Computed values

SCAN+rVV10 predicts that Hf1 O1 Zr1 in P2/m (remark: doubtful: it includes the strain energy of another functional's geometry) has a ΔH_mix relative to Zr2O (Pnnm) and Hf2O (Pnnm) of 4.919 meV/atom.